gas-phase reaction SiMe3(NHEt) → SiMe3(NH2) + C2H4 by PBE0-D3(BJ) (remark: not checked against measurements) -> heat of reaction at 298 K (ΔH, negative if exothermic) 80.0 kJ/mol, entropy change of the reaction at 298 K and 1 bar 157 J/(mol K)
conversion of adsorbed CH3CO and adsorbed oxygen into adsorbed CH2CO and adsorbed OH on Ru(10-15) by harmonic transition-state theory on rev-vdW-DF2 (remark: this method missed its lab check on barriers) -> log10(kf/s⁻¹) at 200 °C, per site at unit coverages 2.0, log10(kf/s⁻¹) at 300 °C, per site at unit coverages 3.7, log10(kf/s⁻¹) at 400 °C, per site at unit coverages 5.0, 300 °C reverse rate constant per site at unit coverages, log10(k/s⁻¹) 5.0
F interstitial in amorphous In-Ga-Zn-O (In:Ga:Zn = 1:1:2), Fermi level at the conduction band edge, relative to ½F2 by HISS (remark: a learned potential made the glass; not checked against measurements) -> standard deviation of the formation energy over sites, charge state -1 0.39 eV
the asymmetric 41.0° grain boundary (1 -11 7)/(3 -3 1) (Σ57) in fluorite CoSi2 by PBEsol + Landauer transport (remark: the same calculation in r2SCAN missed its lab check on pure metals' clean boundaries; a form of nearly equal energy has another resistance) -> RA product 2.23 fΩ m², mean electron reflectivity seen from the (1 -11 7) grain 64.1 %, mean electron reflectivity seen from the (3 -3 1) grain 64.6 %, conductance per area from the Landauer formula 0.2885 ×10¹⁵ S/m²
amorphous indium-gallium oxide (1:1 In:Ga), O atom (bonded to 2 In and 2 Ga at 1.83 to 2.58 Å), non-defective cell, melt-quench realization 2 by r2SCAN with semicore states (remark: such values missed their lab check; a learned potential made the glass) -> nuclear quadrupole coupling constant C_Q of ¹⁷O 3.82 MHz
amorphous mixed oxide of indium, gallium and zinc in the atomic proportions 10:1:1, O atom (bonded to 3 In and 1 Ga; 2.65 Å from the defect) at an O vacancy (charge +2; the missing O was bonded to 3 In; nearest metals In at 2.4 Å, In at 2.6 Å, In at 2.9 Å, In at 2.9 Å and Zn at 3.2 Å) by HSE06 on r2SCAN geometries (remark: such values missed their lab check; a learned potential made the glass) -> nuclear quadrupole coupling constant C_Q of ¹⁷O 3.73 MHz
slab model of the tetragonal Hf0.5Zr0.5O2 (101) surface (P42/nmc, free-standing, 5 cation layers), alternating Hf/Zr planes, NH replacing O at a coverage of 2 per 45 Å² per side, indexed to a 3.6 × 3.6 × 5.2 Å cell by r2SCAN+rVV10 (remark: not checked against measurements) -> longitudinal surface stress along the 7.16 Å edge of the surface cell (negative if compressive) 5.48 N/m, surface stress σs perpendicular to the 7.16 Å cell vector (negative if compressive) 4.93 N/m, absolute in-plane shear surface stress parallel to the 7.16 Å cell edge 0.01 N/m
wurtzite-type AlN with yttrium substituted on 8.33% of the cation sites, single-domain (0001) epitaxial film, -2% biaxial strain, alloy modeled by one Al44Y4N48 SQS by LDA (remark: not checked against measurements) -> piezoelectric tensor element e33 1.45 C m⁻², piezoelectric tensor element e31 -0.81 C m⁻², piezoelectric tensor element e15 -0.55 C m⁻², e31,f -1.32 C m⁻²
amorphous InGaZnO4 quenched at 270 K/ps, In atom (bonded to 5 O; 3.75 Å from the defect) at an O vacancy holding one H (charge +1; as H on metal; the missing O was bonded to 1 In and 3 Zn; nearest metals Zn at 1.9 Å, Zn at 2.3 Å, In at 2.6 Å, Zn at 2.9 Å and Ga at 3.2 Å) by r²SCAN (remark: not checked against measurements; a learned potential made the glass; includes a lasting rearrangement of the glass; without the cell's charged background, about 0.2 eV higher per unit of positive charge; with the core hole its sign may differ) -> initial-state In 1s binding energy relative to the average for indium in the defect-free film 0.15 eV, initial-state indium 1s core-electron binding energy minus that of the same atom without the defect -0.42 eV
3C-silver, Li_{Ag} defect by r²SCAN (remark: the same calculation in PBEsol missed its lab check) -> diagonal component of the isotropic elastic dipole tensor, P11 = P22 = P33 (positive for lattice expansion) -1.6 eV
(101)-oriented α-cristobalite SiO2 capped with 4.9 Cl atoms per nm² of surface, (dimethylamino)trimethylsilane adsorbed, 1.63 nm² supercell by r2SCAN+rVV10 (remark: not checked against measurements) -> molecular ΔE_ads (negative for binding) -0.41 eV
the reactant complex of the gas-phase ligand exchange ScCl3 + SiH2Cl2 → ScHCl2 + SiHCl3, singlet by ωB97M-V//ωB97X-D3(BJ) (remark: not checked against measurements) -> enthalpy at 298 K with respect to the infinitely separated reactants -66.2 kJ/mol
gaseous GeH(OMe)2⁺, singlet, cation of: hydridodimethoxogermanium by ωB97X-D3(BJ) -> Ge–H distance (center to ligand) 1.512 Å, Ge–O distance (center to ligand) 1.684 Å, minimum H-Ge-O angle 119 deg, max. bond angle H-Ge-O 125 deg, O-Ge-O bond angle 116 deg
interstitial hydrogen near the interfaces of a HfO2/SiO2 bilayer dielectric on Si(001), 6.5 Å into Si from interface 1, upper Si(001)/SiO2 interface, 2 Si bonds at q = +1, 1 Si bonds at q = -1 by TASK (remark: one site in one model; a metastable level in HSE06; its depth differs with its charge; the same calculation in HSE06 missed its lab check) -> +1/0 trap level above the silicon valence band edge 0.70 eV
unimolecular decomposition NbOCl2⁻ → Cl + NbOCl⁻ in vacuum by ωB97M-V//ωB97X-D3(BJ) (remark: not checked against measurements; a ground state's spin is unsure) -> 0 K dissociation energy 5.35 eV
V_O near the a-HfO2/a-Al2O3 interface, 0.9 Å into the amorphous HfO2 from interface 1, total charge 0, reaction: among the atoms of the O vacancy + H2, a step that breaks Hf-H, Hf-H and Al-H and forms Hf-H, Hf-H and Al-H by HISS (remark: one path at one site in one model; a more direct path may be much lower; not checked against measurements) -> ΔETS vs. neutral site + H2(g) 0.94 eV
(01-12) surface of α-AlF3 at its pentacoordinate site, ligand transfer F* + BBr3 → Br* + BFBr2, which hands Br to a top Al atom (originally bonded to 5 F), 1.92 nm² surface cell by r2SCAN+rVV10 -> Bader charge on the reacting F atom in the transition state -0.88 e, Bader charge on the reacting B atom in the transition state 2.02 e, Bader charge on the reacting Br atom in the transition state -0.76 e
rock salt Al0.67Sc0.33N with Ge on 12.5% of the cation sites and compensating vacancies on 4.17% of the cation sites, stress-free, one quasi-random Al24Sc16Ge6N48 cell by LDA (remark: not checked against measurements) -> lattice parameter a 4.194 Å
polar Pca2₁ phase of HfO2 with 6.25 cat.% Ca and compensating vacancies on 3.12% of O sites, (001) film, +2% biaxial strain, one Hf30Ca2O62 SQS by r2SCAN+rVV10 -> cell volume normalized per cation site 34.41 Å^3, ⟨δ_polar⟩ of the anions from fluorite sites 0.248 Å, average biaxial film stress σf (compressive negative) 8.0 GPa
orthorhombic B3 Co1 W3 (Cmcm, No. 63), r²SCAN geometry, a < b < c setting by HSE -> areal ballistic conductance for transport normal to the (111) plane 0.371 ×10¹⁵ S/m²
amorphous HfO2 with an initial OH coverage of 6.7 nm⁻², after substitution of 3.3 OH/nm² by Cl, 1.20 nm² surface cell by r2SCAN+rVV10 (remark: a rebuilt layer, which a real surface needn't reach; one patch of a glass that a learned potential made) -> number of cleaved back bonds in the supercell 1
amorphous In-Ga oxide (In:Ga = 1:5), Ga atom (with a share of the trapped electrons; neighbours O at 1.98, 2.04, 2.04 and 2.05 Å; nearest metal Ga at 2.56 Å; 1.64 Å from the defect) at an O vacancy (charge 0; the missing O was bonded to 3 Ga; nearest metals Ga at 1.5 Å, Ga at 1.6 Å, Ga at 2.3 Å, In at 3.1 Å and Ga at 3.4 Å) by r²SCAN (remark: not checked against measurements; a learned potential made the glass; with the core hole its sign may differ) -> initial-state Ga 1s binding energy relative to the average for gallium in the defect-free film 0.47 eV, initial-state gallium 1s core-electron binding energy minus that of the same atom without the defect 0.12 eV
amorphous mixed oxide of indium, gallium and zinc in the atomic proportions 2:1:1, Zn atom (neighbours O at 1.96, 1.97, 2.00 and 2.04 Å; nearest metal Zn at 2.71 Å; 4.6 Å from the defect) at an O vacancy (charge +1; the missing O was bonded to 2 In and 1 Ga; nearest metals In at 1.9 Å, Ga at 2.2 Å, In at 2.2 Å, Zn at 3.8 Å and In at 3.9 Å) by r²SCAN (remark: not checked against measurements; a learned potential made the glass; the isotropic part lacks core polarization; this form is never the stable one in HSE06) -> isotropic part of the ⁶⁷Zn hyperfine interaction 5.2 MHz, ⁶⁷Zn HFC tensor principal value of least magnitude 4.5 MHz, intermediate-magnitude principal component of the zinc-67 hyperfine interaction 4.8 MHz, largest-magnitude principal value of the ⁶⁷Zn hyperfine tensor 6.2 MHz
Nb-doped Σ9 (114)[1-10] symmetric tilt grain boundary in bcc Mo, solute coverage of one atom per 0.84 nm² by GGA-PBEsol (remark: only its sign in r2SCAN was checked against measurements) -> solute-induced change in the work of separation per solute atom in the Rice-Wang model, lowest-energy site on either fracture surface (negative = embrittling) 0.35 eV
Cu at the Σ9 symmetric tilt GB in fcc Al with boundary plane (221) and tilt axis [1-10], number of solute atoms per unit GB area = 1.04 nm⁻² by GGA-PBEsol (remark: the same calculation in r2SCAN missed its lab check) -> min. E_seg, E(most stable segregation site) − E(most stable site in bulk Al) -0.40 eV
hexagonal TiB2 (titanium diboride) (P6/mmm, No. 191), Ag_{B} defect by r²SCAN -> QTAIM atomic charge q(Ag) -1.08 e, Ag magnetic moment 0.0 Bohr magnetons, relaxation volume ΔV_rel 17.0 Å^3, minimum Ag-B distance 2.00 Å, minimum Ag-Ti distance 2.50 Å
gas-phase dissociative electron attachment e⁻ + InMeBr → InBr + CH3⁻ by PBE0-D3(BJ)//ωB97X-D3(BJ) (remark: not checked against measurements) -> 0 K thermochemical threshold energy 0.72 eV
Mg_In-H complex near the a-HfO2/a-In3GaZn2O8 interface, depth in a-In3GaZn2O8 = 3.2 Å, relative to interface 1 by TASK (remark: one site in one model; one charge is only metastable; the glass itself may hold the carrier; the same calculation in HSE06 missed its lab check) -> ε(+2/0) − E_VBM, a-In3GaZn2O8 -0.28 eV
an O vacancy holding one H in amorphous In-Ga-Sn-Zn oxide (In:Ga:Sn:Zn = 2:1:1:2), charge -1, with H bonded to Ga at 1.72 Å, In at 2.07 Å, and 2.55 Å from the nearest O by r²SCAN (remark: a learned potential made the glass; this method's wavenumbers just missed their lab check) -> highest harmonic wavenumber of H 1311 1/cm, QTAIM charge of H -0.50 e
HCN(ads) → CN(ads) + H(ads) on Si-terminated NbSi2(10-12) by harmonic transition-state theory on RPBE//rev-vdW-DF2 (remark: the surface itself rearranges; the barrier may be far too high, as the path may not begin at the reactant's lowest pose) -> log10 of the forward rate constant in s⁻¹ at 200 °C 2.6, log10 of the forward rate constant in s⁻¹ at 300 °C 4.6, log10 of the forward rate constant in s⁻¹ at 400 °C 6.0, 300 °C reverse rate constant per site at unit coverages, log10(k/s⁻¹) 6.1, base-10 logarithm of the reactive sticking coefficient at 300 °C -1.5
gaseous PtMe(cod), name: (1,5-cyclooctadiene)(methyl)platinum by PBE0-D3(BJ)//ωB97X-D3(BJ) (remark: not checked against measurements) -> IP_vert 6.20 eV, adiabatic ionization energy (AIE) 5.85 eV, vertical electron affinity 0.39 eV, adiabatic EA with rearrangement of the anion 1.13 eV, vertical detachment energy of the rearranged negative ion 1.92 eV
the gas-phase dissociation SnH3(SMe)⁻ → SnH3⁻ + SMe by ωB97M-V//ωB97X-D3(BJ) (remark: not checked against measurements) -> 0 K dissociation energy 1.20 eV